With rev-vdW-DF2, we obtain for P out-diffusion at Si-terminated TaSi₂(101̄2) (1.0 P/nm², most stable site at 2.15–4.3 Å depth → most stable site at depth ≤ 2.15 Å) (remark: not checked against measurements; metastable, as a structure with a displaced host atom lies over 1 eV lower; a lower route may have been missed; the saddle leads to a state with a displaced host atom; not the effective barrier, as the route passes a lower minimum that would trap the atom) an energy of the saddle point relative to the starting site (without zero-point energy) of 0.17 eV. With r2SCAN+rVV10, we obtain for a surface Al atom (bonded to 5 O, and to N of the adsorbate; 1.9 Å below the adsorbate-free surface's top heavy atom) beside intact adsorbed (3-aminopropyl)triethoxysilane on amorphous Al2O3 with 7.2 OH per nm² (coverage 0.45 per nm²) (remark: one small patch, and a learned potential made the glass; the surface is metastable, as it has a lower form) a shortest bond length Al-O of 1.83 Å, a longest bond length Al-O of 2.16 Å and a bond length Al-N (to the adsorbate) of 2.01 Å. With DFT-HSE06, we obtain for the Ge–N complex (Ge_Al–Nᵢ) in wurtzite aluminum nitride (charge -1, spin 1/2, about Cs symmetry, nucleus: Al with 4 N at 1.89 to 1.91 Å, 2.72 Å from the atom with the most spin, mean of 2 alike) (remark: this charge is never the stable one; the isotropic part lacks core polarization) a principal ²⁷Al hyperfine value (smallest in size) of -5.98 MHz, a principal ²⁷Al hyperfine value (middle in size) of -14.0 MHz and a principal ²⁷Al hyperfine value (largest in size) of -14.1 MHz. Calculations on an interstitial H atom near the interface of Al₂O₃ with Al₀.₂₅Ga₀.₇₅N(0001) (depth 4.8 Å in amorphous Al₂O₃ from interface 1 (Ga-polar (0001) Al₀.₂₅Ga₀.₇₅N/a-Al₂O₃), q = +1: bonded to 1 O, q = -1: bonded to 1 Al) with DFT-HSE06 (remark: one site in one model; the H stays a proton, with its electrons on the stack's own atoms) yield a net spin moment (charge state 0) of 1 μB, a length of the H atom's shortest bond, to O (charge state 0) of 0.967 Å, an intrinsic atomic orbital (IAO) charge of the H atom (charge state 0) of 0.37 e and a largest Hirshfeld spin of one atom, on Al (charge state 0) of 0.26 μB.